| Formula | Case | Theory | Remark | Result |
|---|---|---|---|---|
| gaseous GaMe2(SH) | name: dimethyl(sulfanyl)gallium | r2SCAN-D4//ωB97X-D3(BJ) | not checked against measurements | vertical ionization potential 9.35 eV; first adiabatic ionization energy 8.84 eV; adiabatic electron affinity (AEA) 0.29 eV; anion VDE 1.19 eV |
| gaseous ZnPh2 | name: diphenylzinc | ωB97M-V//ωB97X-D3(BJ) | not checked against measurements | vertical ionization potential 8.91 eV; first adiabatic ionization energy 8.59 eV |
| gaseous MoBr(CO)3 | name: bromotricarbonylmolybdenum | B2GP-PLYP-D3(BJ)//ωB97X-D3(BJ) | not checked against measurements | vertical ionization potential 8.82 eV; first adiabatic ionization energy 8.45 eV; EA_v 3.29 eV; adiabatic electron affinity (AEA) 3.72 eV; anion VDE 4.03 eV |
| gaseous GaF2(OH) | name: difluoro(hydroxo)gallium | PBE0-D3(BJ)//ωB97X-D3(BJ) | not checked against measurements | vertical ionization potential 12.73 eV; first adiabatic ionization energy 11.78 eV; EA_v 0.45 eV; adiabatic electron affinity (AEA) 1.40 eV; anion VDE 2.74 eV |